Crystal & Space group & System & Theory & Remark & Result \\
\hline
α-cristobalite SiO$_2$(101) with a single-silanol density of 4.9 nm⁻² & - & band of the rock of CH2 bonded to C and Si (mixed with the antisymmetric Si-O stretch of O bonded to C and Si; one mode per cell) at the reacting site after the step O-H* + Si(nPr)(OMe)3 → O-Si(nPr)(OMe)2* + MeOH, 1.6 nm² cell & rev-vdW-DF2 & not checked against measurements; the product may have lower forms; less sure, as it couples to atoms that were held & I$_{IR}$ per cell (E ⊥ surface) 0.9 km/mol \\
gaseous B(OEt)3 & - & name: triethoxyborane (TEB) & G0W0@ωB97X-D3(BJ)//ωB97X-D3(BJ) & not checked against measurements & binding energy of occupied level 12, counted from the highest, with levels of like energy grouped 20.7 eV; binding energy of occupied level 13, counted from the highest, with levels of like energy grouped 24.2 eV; binding energy of occupied level 14, counted from the highest, with levels of like energy grouped 31.0 eV; binding energy of occupied level 15, counted from the highest, with levels of like energy grouped 32.2 eV \\
bare (111)-oriented iridium surface & - & O atom (in C10H9Co2O4; bonded to C; O-C 1.14 Å; one of 2 alike) of reacted dicobalt hexacarbonyl tert-butylacetylene (split into C10H9Co2O4 (on Ir), 2 × CO (on Ir) and H (on Ir)), coverage 0.63 per nm² & r2SCAN ΔSCF on r2SCAN+rVV10 geometries & not checked against measurements; other products may be lower; a charge-transfer final state, so the main line may lie higher & ΔE$_B$(O 1s) + Φ(adsorbate-free surface), relative to gaseous Co2(CO)6(HC≡CtBu), O bonded to C -1.64 eV; final-state (screening) part of the O 1s shift (relative to O bonded to C in gaseous CCTBA, after adding the adsorbate-free surface's work function) -2.02 eV \\
adsorbate-free GaN(10$\bar{1}$0) & - & ordered monolayer of the carboxylic acid C13H26O2 (R-COOH → RCOO* + H*, R = dodecyl, H* on a surface anion), 3.04 molecules per nm², 1 per cell & optB88-vdW on rev-vdW-DF2 geometries & not checked against measurements & reaction energy per molecule relative to the uncoated surface and gas-phase molecules (negative = favorable) -4.82 eV \\
AlGaSb$_2$ & P$\bar{4}$m2, no. 115 & Re replacing Ga, an ordered alloy & r2SCAN+rVV10 & - & QTAIM charge of the Re atom with the defect in the +1 charge state 0.03 e; QTAIM charge of the Re atom with the defect in the 0 charge state -0.02 e \\
the reaction Pt(cod)* → Pt(cyclo[CH2CH2CHCHCH2CHCHCH])* + H* on Pt(111) & - & cod: 1,5-cyclooctadiene & r2SCAN+rVV10//rev-vdW-DF2 & this method puts whole depositions too far uphill & ΔE$_{rxn}$ (species adsorbed separately) 0.07 eV \\
amorphous In2O3 & - & In atom (bonded to 5 O; 3.35 Å from the defect) at an O vacancy (charge +2; the missing O was bonded to 3 In; nearest metals In at 2.1 Å, In at 2.2 Å, In at 2.4 Å, In at 2.8 Å and In at 3.3 Å) & HSE06 on r2SCAN geometries & such values missed their lab check, which had only other elements; a learned potential made the glass & C_Q(¹¹⁵In) 156 MHz \\
calcium fluoride (CaF$_2$) & Fm$\bar{3}$m, no. 225 & La replacing Ca, net spin 1 μB at charge 0 and 0 μB at charge -1, in a metastable form at charge -1 & DFT (r2SCAN) & one charge would lose its carrier to a band; such barriers missed their lab check, and real ones can be far lower & classical electron trapping barrier from configuration-coordinate potential energy curves, defect charge 0 before capture 0.42 eV \\
rhombohedral LaAlO3 & R-3c & Fe on Al's site, net spin 4 μB at charge +1 and 5 μB at charge 0 & DFT (r2SCAN) & the carrier changes its orbital on the way; from an extrapolated curve; such barriers missed their lab check, and real ones can be far lower & classical electron trapping barrier from configuration-coordinate potential energy curves, defect charge +1 before capture 0.92 eV; hole capture barrier E$_b$ (classical, CCD, initial charge state q = 0) 0.00 eV \\
HZO (HfZrO$_4$) & Pc, no. 7 & Au replacing Hf, polar orthorhombic phase, Hf and Zr in alternate (001) planes, charge 0, spin 1/2, about C1 symmetry, nucleus: Hf with 7 O at 2.05 to 2.25 Å, 4.56 Å from the atom with the most spin & PBEsol on HSE06 geometries & hardly checked against measurements for such a metal; the isotropic part lacks core polarization & isotropic component of the ¹⁷⁷Hf hyperfine tensor -2.18 MHz; ¹⁷⁷Hf anisotropic hyperfine parameter b (A∥ = a + 2b) 0.44 MHz \\
Sn occupying Mo sites at a symmetric tilt boundary in C11b MoSi$_2$ (boundary plane (112), tilt axis [1$\bar{1}$0]) & - & 1.22 solute atoms per nm² & DFT (PBEsol) & not checked against measurements & most-stable-site segregation energy, bulk MoSi$_2$ same-site reference, negative when bound -2.14 eV \\
4H-silicon carbide & P6$_3$mc, no. 186 & Sc replacing Si paired with P replacing Si, in its lowest form at each charge & hybrid DFT (HSE06) & not checked against measurements & thermodynamic transition level ε(+1/0) relative to the valence band maximum at a hydrostatic volumetric strain of -1.5% 0.191 eV; thermodynamic transition level ε(+1/0) relative to the valence band maximum at a hydrostatic volumetric strain of +1.5% 0.167 eV; (+1/0) charge transition level above the VBM at -2% biaxial strain in the (001) plane 0.137 eV; (+1/0) charge transition level above the VBM at +2% biaxial strain in the (001) plane 0.054 eV; (+1/0) charge transition level above the VBM at -1% strain under uniaxial stress along [100], most favorable defect orientation 0.126 eV; (+1/0) charge transition level above the VBM at +1% strain under uniaxial stress along [100], most favorable defect orientation 0.136 eV \\
bare Si(111), with adatoms and rest atoms (2×2) & - & Zr atom (in Cl3Zr; bonded to 3 Cl, and to 2 Si of the surface) of reacted ZrCl4 (split into Cl3Zr (on Si) and Cl (on Si)), coverage 0.65 per nm² & PBEsol ΔSCF on r2SCAN+rVV10 geometries & its lab check passed, but had no case like this; the real surface's full reconstruction is left out; its calibration, in a metal, may not carry over; other products may be lower; less sure, as electrons probably drifted into a level that the hole pulls down; less sure for a transition metal in a compound & E$_B$(Zr 3d5/2) (adsorbate-free surface E$_{vac}$ = 0, calibrated to one experimental line) 185.44 eV \\
RP Ca$_4$Hf$_3$O$_{10}$ & - & (001) film at 0% biaxial strain, space group P21/c, the ideal Ruddlesden-Popper cell's axes a ≤ b & DFT (PBEsol) & the same calculation in r2SCAN+rVV10 missed its lab check; the Ruddlesden-Popper cell can't hold tilts that may lower it; r2SCAN+rVV10 missed a lab check of how strain shifts anatase's soft mode & soft-mode frequency (E ∥ a) 171 cm-1; wavenumber of the soft transverse optical phonon polarised along b 171 cm-1; wavenumber of the soft transverse optical phonon polarised along c 75 cm-1; Δε$_{soft}$/ε$_{ion}$ along a 0.14; b-axis soft-mode contribution normalized to the b-axis ionic dielectric constant 0.14; relative weight of the soft mode in the phonon part of the permittivity (E ∥ c) 0.13 \\
adsorbate-free RuAl(110) & - & ordered monolayer of the phosphonic acid C10H6F17O3P (R-PO(OH)2 → RPO3H* + ½ H2, R = 1H,1H,2H,2H-perfluorodecyl), 2.28 molecules per nm², 2 per cell & rev-vdW-DF2 & this kind of calculation missed its lab check; r2SCAN+rVV10's magnetism here may be an artefact & coating thickness t (highest atom of the surface before coating to highest atom of the monolayer, H ignored) 11.5 angstrom \\
O vacancy with added NH near the interface of amorphous SiO$_2$ on single-layer MoS$_2$ & - & 1.8 Å into the amorphous SiO2 from interface 1 & r2SCAN+rVV10 & one site in one model; not checked against measurements & passivation reaction energy (negative if exothermic) exchanging atoms with N2 molecules and H2 molecules (Fermi level at mid-gap of monolayer MoS2) -3.51 eV; passivation reaction energy (negative if exothermic) from NH3, releasing H2 (Fermi level at mid-gap of monolayer MoS2) -2.51 eV \\
amorphous In-Ga-Zn oxide (In:Ga:Zn = 3:2:1) & - & In atom (bonded to 5 O; 2.59 Å from the defect) at an O vacancy (charge +2; the missing O was bonded to 4 In; nearest metals In at 2.3 Å, In at 2.4 Å, In at 2.6 Å, In at 2.7 Å and Ga at 3.3 Å) & DFT (r2SCAN) & such values missed their lab check, which had only other elements; a learned potential made the glass; the structure isn't a minimum in HSE06 & C_Q(¹¹⁵In) 177 MHz; quadrupolar asymmetry parameter η$_Q$ 0.69 \\
hydroxylated monoclinic HfO$_2$(001) surface (7.6 bridging OH/nm²) & - & surface Hf atom (bonded to 6 O, and to N of the adsorbate; 1.0 Å below the adsorbate-free surface's top heavy atom) beside reacted HfCp(NMe2)3 (turned into C11H24HfN3 (with H from the slab, on Hf and O)), coverage 0.95 per nm² & r2SCAN ΔSCF on r2SCAN+rVV10 geometries & its lab check passed, but had no case like this; its calibration, in a metal, may not carry over; other products may be lower; less sure for a transition metal in a compound & E$_B$(Hf 4f7/2) (adsorbate-free surface E$_{vac}$ = 0, calibrated to one experimental line) 21.59 eV \\
the reaction Rh(CH2CHCH2)3* + O* → Rh(CH2CHCH2)2(CH2CHCH)* + OH* on Rh(211) precovered with 7.9 O per nm² & - & 1.78 nm² cell & RPBE//rev-vdW-DF2 & the barrier may be far too high, as the path may not begin at the reactant's lowest pose; the layer rearranges into a higher form than its reference, and a lower one may exist; it binds differently on the clean surface; the clean surface's cell may differ in width & coverage-induced shift of the transition-state energy from its clean-surface value, both relative to the gas phase 3.74 eV \\
amorphous Ga-Zn oxide (Ga:Zn = 1:1) & - & O atom (bonded to 2 Ga and 2 Zn; 3.47 Å from the defect) at interstitial H (charge -1; as H on metal; nearest metals Zn at 1.7 Å, Zn at 1.7 Å, Ga at 3.1 Å, Ga at 3.2 Å and Ga at 3.4 Å) & DFT (r2SCAN) & not checked against measurements; a learned potential made the glass; usually not the lowest form at this charge; without the cell's charged background, about 0.2 eV higher per unit of positive charge; with the core hole its sign may differ & initial-state chemical shift of the O 1s binding energy from its mean in the defect-free film -0.37 eV; O 1s binding energy shift in the initial-state approximation, relative to the same atom without the defect -0.20 eV \\
amorphous GaZnO_x (Ga/Zn = 2/1) & - & O atom (neighbours Ga at 1.80 Å (which has 4 O), Ga at 1.85 Å (3 O), Zn at 1.91 Å (4 O); 2.83 Å from the defect) at an O vacancy holding two H (charge 0; as two H on metals; the missing O was bonded to 3 Ga; nearest metals Ga at 1.8 Å, Ga at 2.1 Å, Ga at 2.2 Å, Zn at 3.4 Å and Ga at 3.5 Å) & HSE06 ΔSCF on r2SCAN geometries & not checked against measurements; a learned potential made the glass & XPS chemical shift ΔE$_b$ of the O 1s level relative to its mean in the defect-free film -0.43 eV \\
bond scission of adsorbed CH$_3$N(CH$_3$)CH$_2$CH$_2$ that gives N(CH$_3$)$_2$* and C$_2$H$_4$* on the Al-terminated (10$\bar{1}$1) surface of Ni$_2$Al$_3$ & - & - & r2SCAN+rVV10//rev-vdW-DF2 & the same calculation in rev-vdW-DF2 missed its lab check & activation energy from the adsorbed reactant 1.35 eV \\
asymmetric-dimer Si$_{0.5}$Ge$_{0.5}$(100)-p(2×2) dosed from the pristine state to 6.5 adsorbed H per nm² & - & 1.23 nm² cell & rev-vdW-DF2//r2SCAN+rVV10 & one random arrangement of the alloy; r2SCAN+rVV10 missed its lab check on level shifts & vacuum level offset between the modified and unmodified surfaces (modified minus unmodified), referenced to the bulk-like region of the slab -0.19 eV \\
amorphous indium gallium zinc oxide with an atomic ratio of In:Ga:Zn = 5:1:6 & - & O atom (bonded to 1 In, 1 Ga and 2 Zn; 3.54 Å from the defect) at an O vacancy with one H 3.3 Å away (charge -1; as H on metal; the missing O was bonded to 2 In and 2 Zn; the metals nearest to the vacant site are In at 1.6 Å, Zn at 1.8 Å, Zn at 2.0 Å, Zn at 2.3 Å and Zn at 3.6 Å) & LAK on r2SCAN geometries & such values missed their lab check; a learned potential made the glass; it may ionize in a larger cell; metals trap two of the electrons, and in HSE06 such forms are almost never as stable as charge +1 & C_Q (e²qQ/h) of ¹⁷O 1.58 MHz \\